DFT results

TaV₃Pt₄ (space group I4/mmm, No. 139) was studied in RPA@r2SCAN, where its energy of mixing from VPt and TaPt in the P4/mmm structure equals 0.789 meV/atom.